compound	system	functional	remark	result
isolated system of one neutral germanium atom and one neutral cadmium atom	lowest electronic state found, head-on collision, vs. center-of-mass energy	scalar-relativistic r²SCAN	not checked against measurements	classical turning point at 1000 eV 0.636 Å; classical turning point at 3000 eV 0.4586 Å
isolated system of one neutral silicon atom and one neutral chromium atom	lowest electronic state found, head-on collision, vs. center-of-mass energy	scalar-relativistic MP2	not checked against measurements; less sure, as one determinant describes the pair poorly	classical turning point at 300 eV 0.674 Å
isolated system of one neutral calcium atom and one neutral cadmium atom	lowest electronic state found, head-on collision, vs. center-of-mass energy	scalar-relativistic CCSD(T)	not checked against measurements	classical turning point at 1000 eV 0.597 Å; classical turning point at 3000 eV 0.4061 Å
isolated system of one neutral lithium atom and one neutral carbon atom	lowest electronic state found, head-on collision, vs. center-of-mass energy	scalar-relativistic Hartree-Fock	not checked against measurements	classical turning point at 1000 eV 0.1352 Å; classical turning point at 3000 eV 0.0615 Å
isolated system of one neutral magnesium atom and one neutral iridium atom	lowest electronic state found, head-on collision, vs. center-of-mass energy	scalar-relativistic PBE0	not checked against measurements; lacks spin-orbit coupling, which matters here	classical turning point at 1 eV 1.859 Å; classical turning point at 3 eV 1.741 Å; classical turning point at 10 eV 1.530 Å; classical turning point at 30 eV 1.281 Å; classical turning point at 100 eV 1.013 Å
an isolated pair of neutral Y and Hg atoms	lowest electronic state found, head-on collision, by centre-of-mass energy	scalar-relativistic LDA	not checked against measurements	classical turning point at 1000 eV 0.727 Å; classical turning point at 3000 eV 0.529 Å
isolated system of one neutral argon atom and one neutral potassium atom	lowest electronic state found, head-on collision, vs. center-of-mass energy	scalar-relativistic CCSD(T)	not checked against measurements	classical turning point at 1000 eV 0.4623 Å; classical turning point at 3000 eV 0.2989 Å
isolated system of one neutral iridium atom and one neutral gold atom	lowest electronic state found, head-on collision, vs. center-of-mass energy	scalar-relativistic LDA	not checked against measurements	classical turning point at 300 eV 1.018 Å; classical turning point at 1000 eV 0.782 Å; classical turning point at 3000 eV 0.591 Å
an isolated pair of neutral F and In atoms	lowest electronic state found, head-on collision, by centre-of-mass energy	scalar-relativistic MP2	not checked against measurements	classical turning point at 1 eV 1.462 Å; classical turning point at 3 eV 1.419 Å; classical turning point at 10 eV 1.316 Å; classical turning point at 30 eV 1.160 Å; classical turning point at 100 eV 0.924 Å; classical turning point at 300 eV 0.693 Å
isolated system of one neutral magnesium atom and one neutral krypton atom	lowest electronic state found, head-on collision, vs. center-of-mass energy	scalar-relativistic r²SCAN	not checked against measurements	classical turning point at 1 eV 2.439 Å; classical turning point at 3 eV 2.016 Å; classical turning point at 10 eV 1.635 Å; classical turning point at 30 eV 1.317 Å; classical turning point at 100 eV 0.965 Å; classical turning point at 300 eV 0.708 Å
isolated system of one neutral fluorine atom and one neutral germanium atom	lowest electronic state found, head-on collision, vs. center-of-mass energy	scalar-relativistic CCSD(T)	not checked against measurements	classical turning point at 1 eV 1.307 Å; classical turning point at 3 eV 1.266 Å; classical turning point at 10 eV 1.171 Å; classical turning point at 30 eV 1.030 Å; classical turning point at 100 eV 0.831 Å; classical turning point at 300 eV 0.615 Å
isolated system of one neutral sulfur atom and one neutral ruthenium atom	lowest electronic state found, head-on collision, vs. center-of-mass energy	scalar-relativistic ωB97M-V	not checked against measurements	classical turning point at 1 eV 1.613 Å; classical turning point at 3 eV 1.551 Å; classical turning point at 10 eV 1.418 Å; classical turning point at 30 eV 1.238 Å; classical turning point at 100 eV 1.002 Å; classical turning point at 300 eV 0.784 Å
isolated system of one neutral scandium atom and one neutral yttrium atom	lowest electronic state found, head-on collision, vs. center-of-mass energy	scalar-relativistic r²SCAN	not checked against measurements	classical turning point at 1000 eV 0.565 Å; classical turning point at 3000 eV 0.3879 Å
an isolated pair of neutral Li and Co atoms	lowest electronic state found, head-on collision, by centre-of-mass energy	scalar-relativistic PBE0	not checked against measurements	classical turning point at 1 eV 1.531 Å; classical turning point at 3 eV 1.330 Å; classical turning point at 10 eV 1.052 Å; classical turning point at 30 eV 0.829 Å; classical turning point at 100 eV 0.605 Å; classical turning point at 300 eV 0.4156 Å
isolated system of one neutral krypton atom and one neutral tellurium atom	lowest electronic state found, head-on collision, vs. center-of-mass energy	scalar-relativistic r²SCAN	not checked against measurements	classical turning point at 1 eV 2.670 Å; classical turning point at 3 eV 2.171 Å; classical turning point at 10 eV 1.838 Å; classical turning point at 30 eV 1.548 Å; classical turning point at 100 eV 1.223 Å; classical turning point at 300 eV 0.942 Å
isolated system of one neutral manganese atom and one neutral yttrium atom	lowest electronic state found, head-on collision, vs. center-of-mass energy	scalar-relativistic LDA	not checked against measurements	classical turning point at 1000 eV 0.581 Å; classical turning point at 3000 eV 0.4021 Å
isolated system of one neutral tellurium atom and one neutral osmium atom	lowest electronic state found, head-on collision, vs. center-of-mass energy	scalar-relativistic LDA	not checked against measurements; lacks spin-orbit coupling, which matters here	classical turning point at 1 eV 1.864 Å; classical turning point at 3 eV 1.809 Å; classical turning point at 10 eV 1.683 Å; classical turning point at 30 eV 1.503 Å; classical turning point at 100 eV 1.253 Å
an isolated pair of neutral B and Zn atoms	lowest electronic state found, head-on collision, by centre-of-mass energy	scalar-relativistic r²SCAN	not checked against measurements	classical turning point at 1000 eV 0.3271 Å; classical turning point at 3000 eV 0.2006 Å
an isolated pair of neutral Ni and Sr atoms	lowest electronic state found, head-on collision, by centre-of-mass energy	scalar-relativistic LDA	not checked against measurements	classical turning point at 1000 eV 0.592 Å; classical turning point at 3000 eV 0.4115 Å
isolated system of one neutral palladium atom and one neutral silver atom	lowest electronic state found, head-on collision, vs. center-of-mass energy	scalar-relativistic CCSD(T)	not checked against measurements; less sure, as one determinant describes the pair poorly	classical turning point at 1 eV 2.047 Å; classical turning point at 30 eV 1.469 Å
an isolated pair of neutral V and Ga atoms	lowest electronic state found, head-on collision, by centre-of-mass energy	scalar-relativistic r²SCAN	not checked against measurements; r2SCAN's free V atom has a configuration that isn't the lowest in CCSD(T)	classical turning point at 1 eV 1.852 Å; classical turning point at 3 eV 1.734 Å; classical turning point at 10 eV 1.509 Å; classical turning point at 30 eV 1.257 Å; classical turning point at 100 eV 0.987 Å
isolated system of one neutral bromine atom and one neutral antimony atom	lowest electronic state found, head-on collision, vs. center-of-mass energy	scalar-relativistic MP2	not checked against measurements	classical turning point at 1000 eV 0.678 Å; classical turning point at 3000 eV 0.4767 Å
homonuclear pair of neutral strontium atoms in isolation	lowest electronic state found, head-on collision, vs. center-of-mass energy	scalar-relativistic Hartree-Fock	not checked against measurements	classical turning point at 1 eV 3.222 Å; classical turning point at 3 eV 2.634 Å; classical turning point at 10 eV 2.022 Å; classical turning point at 30 eV 1.603 Å; classical turning point at 100 eV 1.216 Å; classical turning point at 300 eV 0.911 Å
an isolated pair of neutral B and Ir atoms	lowest electronic state found, head-on collision, by centre-of-mass energy	scalar-relativistic LDA	not checked against measurements; lacks spin-orbit coupling, which matters here	classical turning point at 1 eV 1.275 Å; classical turning point at 3 eV 1.240 Å; classical turning point at 10 eV 1.153 Å; classical turning point at 30 eV 1.015 Å; classical turning point at 100 eV 0.816 Å; classical turning point at 300 eV 0.617 Å
isolated system of one neutral sulfur atom and one neutral manganese atom	lowest electronic state found, head-on collision, vs. center-of-mass energy	scalar-relativistic ωB97M-V	not checked against measurements	classical turning point at 1000 eV 0.4657 Å; classical turning point at 3000 eV 0.3083 Å
isolated system of one neutral rubidium atom and one neutral rhenium atom	lowest electronic state found, head-on collision, vs. center-of-mass energy	scalar-relativistic LDA	not checked against measurements	classical turning point at 300 eV 0.937 Å; classical turning point at 1000 eV 0.693 Å; classical turning point at 3000 eV 0.511 Å
isolated system of one neutral rubidium atom and one neutral iridium atom	lowest electronic state found, head-on collision, vs. center-of-mass energy	scalar-relativistic r²SCAN	not checked against measurements	classical turning point at 300 eV 0.944 Å; classical turning point at 1000 eV 0.702 Å; classical turning point at 3000 eV 0.516 Å
isolated system of one neutral molybdenum atom and one neutral lead atom	lowest electronic state found, head-on collision, vs. center-of-mass energy	scalar-relativistic ωB97M-V	not checked against measurements	classical turning point at 300 eV 0.994 Å; classical turning point at 1000 eV 0.746 Å; classical turning point at 3000 eV 0.544 Å
isolated system of one neutral sulfur atom and one neutral tantalum atom	lowest electronic state found, head-on collision, vs. center-of-mass energy	scalar-relativistic MP2	not checked against measurements; lacks spin-orbit coupling, which matters here; less sure, as one determinant describes the pair poorly	classical turning point at 100 eV 1.044 Å
isolated system of one neutral argon atom and one neutral lanthanum atom	lowest electronic state found, head-on collision, vs. center-of-mass energy	scalar-relativistic LDA	not checked against measurements	classical turning point at 1 eV 2.332 Å; classical turning point at 3 eV 2.087 Å; classical turning point at 10 eV 1.775 Å; classical turning point at 30 eV 1.473 Å; classical turning point at 100 eV 1.145 Å; classical turning point at 300 eV 0.858 Å
isolated system of one neutral vanadium atom and one neutral rhodium atom	lowest electronic state found, head-on collision, vs. center-of-mass energy	scalar-relativistic r²SCAN	not checked against measurements; r2SCAN's free V atom has a configuration that isn't the lowest in CCSD(T)	classical turning point at 1 eV 1.545 Å; classical turning point at 3 eV 1.494 Å; classical turning point at 10 eV 1.381 Å; classical turning point at 30 eV 1.222 Å; classical turning point at 100 eV 1.005 Å
an isolated pair of neutral Ne and Na atoms	lowest electronic state found, head-on collision, by centre-of-mass energy	scalar-relativistic PBE0	not checked against measurements	classical turning point at 1000 eV 0.3178 Å; classical turning point at 3000 eV 0.1859 Å